Simulation summary

When BaTiCO (P3m1) is calculated with HSE06, the theoretical electronic band gap is 1.92 eV.

We ran PBEsol on TaNbO₅ (Pm) (ε = +2% along [001], all other strain components zero) (remark: doubtful) and found that its electron band mass is 0.54 mₑ.

We ran PBE on O3-type NaCrS₂ and found that its total magnetic moment per atom is 0.75 Bohr magnetons per atom.

We ran vdW-DF-cx on SbVS₄ (P6₃/mmc) (ferromagnetic (0001) sheets with alternating magnetization) and found that its density of electronic states g(E) within roughly 0.4 eV on either side of the Fermi level is 0.603 states/eV per atom and its highest spin magnetic moment among all atomic sites is 0.991 μB.

When Cd₅HgZn₂Se₈ (P3m1) (uniaxially strained by -2% along [0001]) is calculated with Stillinger-Weber (force field), the cell volume per atom is 26.1 Å³/atom.

We ran PBEsol on AuCu3-type LuPd₃ (remark: without LO-TO splitting) and found that its ω_max(Γ) is 184 1/cm.

When Li₂Ca₄ZnCd (R3̄m) is calculated with LDA, the density of electronic states g(E) within roughly 0.2 eV on either side of the Fermi level is 0.978 states/eV per atom.

We ran PET-OMAD-S (machine-learned potential) on TeMoO₆ (P4/mmm) and found that its shear modulus (VRH average) is 109.1 GPa, its VRH Young's modulus is 266.9 GPa, its elastic stiffness constant C11 is 500.9 GPa, its elastic stiffness constant C12 is 1.07 GPa, its elastic stiffness constant C13 is -6.74 GPa and its elastic stiffness constant C33 is 470.3 GPa.

When Fe₅MnO₈ (F4̄3m) is calculated with PBE, the total magnetic moment per atom is 0.64 Bohr magnetons per atom. Experiment gives Mn0.5Fe2.5O4 (alloy, spinel, Fd-3m) a saturation moment per atom of 0.643 μB.

We ran PBE on MgCuPCl (Pmm2) and found that its longest P–X distance (X = first-shell neighbor) is 2.502 Å.

When Mo₅Ge₃ (I4/mcm) is calculated with PBE, the unit-cell parameter a is 9.892 Å, the lattice parameter c is 4.994 Å, the crystallographic density D_x is 9.482 g/cm³, the mean nearest-neighbour (NN) spacing is 2.571 Å, the minimum distance from Ge to its nearest neighbors is 2.497 Å and the longest Ge–X distance (X = first-shell neighbor) is 2.839 Å. Measurements on it find a = 9.837, c = 4.973 Å (W5Si3 type).

When SnAs₂S₂Te₂ (I4̄m2) is calculated with PBE, the crystallographic density D_x is 5.400 g/cm³, the mean nearest-neighbour (NN) spacing is 2.730 Å, the unit-cell parameter a is 5.837 Å, the lattice parameter c is 10.61 Å and the ⟨d_NN⟩ (As site, 6-fold coordination) is 2.858 Å.